Calculated properties

| Compound | Symmetry | Case | Theory | Calculated band gap [eV] |
|---|---|---|---|---|
| Nb-Sn compound Nb<sub>4</sub>Sn<sub>3</sub> | I4/mmm, #139 | (101) surface, film thickness 3.5 Å | r²SCAN | 0.00 |
| KVCl6 | F-43m | (110) surface, 6.8 Å film | HISS | 2.57 |
| Nb<sub>4</sub>B<sub>2</sub>SnAs (11-20) | P-6m2, #187 | film thickness 8.3 Å | HSE06 | 0.00 |
| Sr2Pd | - | (001) film, about 10 Å thick | HSE06 | 0.00 |
| scandium thiophosphate | P-1, #2 | - | r²SCAN+D3(BJ) | 2.01 |
| Hf-Co-Ga compound Hf<sub>2</sub>Co<sub>4</sub>Ga<sub>3</sub> | C2/m, #12 | - | TASK | 0.00 |
| MgPb4Se5 | C2/m | - | HSE06 | 1.05 |
| hafnium titanium vanadium selenide Hf<sub>2</sub>Ti<sub>2</sub>VSe<sub>10</sub> | C2/m, #12 | 2D form, 1-layer | r²SCAN+D3(BJ) | 0.00 |